FeCoNi (P3m1), uniaxial [0001] strain of -3% by DFT (PBEsol) -> density of states N(E) averaged over approximately E_F ± 0.2 eV 1.313 states/eV per atom, mean carrier speed at the Fermi energy 2.321 10⁵ m/s, spin polarization P close to the Fermi level -59.00 %, maximum local spin moment 2.327 μB, strain energy per atom 10.71 meV per atom, uniaxial stress σ (positive in tension) -10.13 GPa
zinc-blende GaBi (F-43m) by PBEsol+SOC -> density of states N(E) averaged over approximately E_F ± 0.2 eV 0.138 states/eV per atom
NbV2In (Ama2), (001) plane strained biaxially by +1.5% by revTPSS -> density of states N(E) averaged over approximately E_F ± 0.2 eV 1.389 states/eV per atom
Cu3Zn2O5 (R-3m) by r2SCAN meta-GGA -> density of states N(E) averaged over approximately E_F ± 0.2 eV 0.434 states/eV per atom, spin polarization P close to the Fermi level -99.74 %, maximum local spin moment 0.639 μB
Pt2Ni2GeSi3 (P4mm), +2% biaxial strain in the (001) plane by DFT-LDA -> density of states N(E) averaged over approximately E_F ± 0.2 eV 0.287 states/eV per atom
Ru3Ir5 (Amm2), (001) plane strained biaxially by -1.2% by r2SCAN meta-GGA (remark: doubtful: the k-mesh, or the interpolation on it, may be too coarse) -> density of states N(E) averaged over approximately E_F ± 0.2 eV 0.916 states/eV per atom
CrAs (P63/mmc) by SCAN -> density of states N(E) averaged over approximately E_F ± 0.2 eV 0.469 states/eV per atom, mean carrier speed at the Fermi energy 4.287 10⁵ m/s, spin polarization P close to the Fermi level 68.13 %, maximum local spin moment 3.213 μB; vs experiment: CrAs (MnP type, Pnma): ordered moment 1.67 μB (for Cr, double-helix order)
W3Ge2Si4 (Cm), under biaxial strain of +2.25% in the (100) plane, other dimensions fixed by optB86b-vdW (remark: doubtful) -> density of states N(E) averaged over approximately E_F ± 0.2 eV 0.142 states/eV per atom
CdSnSb2 (R3m), uniaxial [1-100] strain of +0.75% by DFT (PBEsol) -> density of states N(E) averaged over approximately E_F ± 0.2 eV 0.217 states/eV per atom, mean carrier speed at the Fermi energy 4.593 10⁵ m/s, strain energy per atom 0.242 meV per atom, uniaxial stress σ (positive in tension) 0.277 GPa
PtCu6 (R-3m) by optB88-vdW -> density of states N(E) averaged over approximately E_F ± 0.2 eV 0.317 states/eV per atom
ordered Hf0.5Ti0.5N (P-6m2) by DFT (PBEsol) -> density of states N(E) averaged over approximately E_F ± 0.2 eV 0.268 states/eV per atom, mean carrier speed at the Fermi energy 4.224 10⁵ m/s, free-carrier plasma energy averaged over all directions 4.339 eV, in-plane Drude plasma frequency 3.377 eV, c-axis Drude plasma frequency 5.804 eV, orientation-averaged ρλ product 14.63 10⁻¹⁶ Ω m²
ReWS4 (P-6m2), on the lattice of TaWS4 by DFT (PBE) -> density of states N(E) averaged over approximately E_F ± 0.2 eV 0.480 states/eV per atom, spin polarization P close to the Fermi level 17.89 %, maximum local spin moment 0.415 μB
body-centered cubic Nb, (001) plane strained biaxially by +1.5% by DFT (PBE) -> density of states N(E) averaged over approximately E_F ± 0.2 eV 1.560 states/eV per atom, mean carrier speed at the Fermi energy 5.357 10⁵ m/s, strain energy per atom 5.514 meV per atom, mean in-plane stress σ_∥ (positive = tensile) 2.930 GPa
CdSiN2 (P-6m2), cell parameters taken from ZnSiN2 by PBE+D3(BJ) -> density of states N(E) averaged over approximately E_F ± 0.2 eV 0.348 states/eV per atom, mean carrier speed at the Fermi energy 5.510 10⁵ m/s
LaAuAl3 (I4mm), cell parameters taken from LaCuAl3 by DFT (PBEsol) -> density of states N(E) averaged over approximately E_F ± 0.2 eV 0.252 states/eV per atom
NaCoF3 (Cmcm) by WC -> density of states N(E) averaged over approximately E_F ± 0.2 eV 0.968 states/eV per atom, spin polarization P close to the Fermi level -100 %, maximum local spin moment 2.613 μB; vs experiment: NaCoF3 (Pnma): ordered moment 3.4 μB (for Co, 4.2 K)
Na2CoRuO4 (C2/m), +1.6% biaxial strain in the (100) plane by DFT (PBE) -> density of states N(E) averaged over approximately E_F ± 0.2 eV 0.634 states/eV per atom, spin polarization P close to the Fermi level -75.15 %, maximum local spin moment 2.566 μB, strain energy per atom 3.979 meV per atom, mean in-plane stress σ_∥ (positive = tensile) 3.327 GPa
Ti2NbMo3 (Cmmm), under biaxial strain of +2.4% in the (001) plane, other dimensions fixed by DFT (PBEsol) -> density of states N(E) averaged over approximately E_F ± 0.2 eV 1.095 states/eV per atom, strain energy per atom 22.24 meV per atom, mean in-plane stress σ_∥ (positive = tensile) 9.500 GPa
NdLaBr4, isolated sheet, strained +3% along both in-plane axes by RPBE -> density of states N(E) averaged over approximately E_F ± 0.2 eV 0.286 states/eV per atom, spin polarization P close to the Fermi level 59.62 %, maximum local spin moment 4.105 μB
NbW2Mo (P2/m), -1% biaxial strain in the (001) plane by r2SCAN meta-GGA -> density of states N(E) averaged over approximately E_F ± 0.2 eV 0.390 states/eV per atom, mean carrier speed at the Fermi energy 7.926 10⁵ m/s, strain energy per atom 4.579 meV per atom, mean in-plane stress σ_∥ (positive = tensile) -4.427 GPa
HfVSi4 (Amm2), +2.25% shear strain between [100] and [010] by DFT (PBEsol) -> density of states N(E) averaged over approximately E_F ± 0.2 eV 0.579 states/eV per atom, strain energy per atom 2.517 meV per atom, tangential stress 2.503 GPa
alpha-Zr by r2SCAN+SOC -> density of states N(E) averaged over approximately E_F ± 0.2 eV 0.840 states/eV per atom
Hf5TaC4 (P-3m1) by DFT (PBE) (remark: doubtful: the k-mesh, or the interpolation on it, may be too coarse) -> density of states N(E) averaged over approximately E_F ± 0.2 eV 0.362 states/eV per atom
Ru4Ir (P-3m1), uniaxial [0001] strain of -1.5% by DFT (PBE) -> density of states N(E) averaged over approximately E_F ± 0.2 eV 0.821 states/eV per atom, strain energy per atom 5.948 meV per atom, uniaxial stress σ (positive in tension) -9.012 GPa
B2 AlRu (Pm-3m), cell parameters taken from TiRu by MS2 -> density of states N(E) averaged over approximately E_F ± 0.2 eV 0.868 states/eV per atom, mean carrier speed at the Fermi energy 5.105 10⁵ m/s
TaRu3C4 (Cmmm) by DFT (PBEsol) -> density of states N(E) averaged over approximately E_F ± 0.2 eV 0.649 states/eV per atom
CoNiGeSi (Pmc21) by DFT (PBE) -> density of states N(E) averaged over approximately E_F ± 0.2 eV 0.357 states/eV per atom
ZrCrN2 (P4/mmm) by WC -> density of states N(E) averaged over approximately E_F ± 0.2 eV 0.367 states/eV per atom, mean carrier speed at the Fermi energy 5.513 10⁵ m/s, spin polarization P close to the Fermi level 25.16 %, maximum local spin moment 2.688 μB
ZrPtGe2 (Pmn21), [010], [100] shear strain component = +4.5% by DFT (PBE) -> density of states N(E) averaged over approximately E_F ± 0.2 eV 0.407 states/eV per atom, strain energy per atom 6.641 meV per atom, tangential stress 2.610 GPa
ZrTiSe3Te, sheet by DFT (PBE) -> density of states N(E) averaged over approximately E_F ± 0.2 eV 0.249 states/eV per atom
AlCu (R-3m) by MS2 -> density of states N(E) averaged over approximately E_F ± 0.2 eV 0.346 states/eV per atom
YCu (Pm-3m) by r2SCAN meta-GGA -> density of states N(E) averaged over approximately E_F ± 0.2 eV 0.555 states/eV per atom, mean carrier speed at the Fermi energy 6.258 10⁵ m/s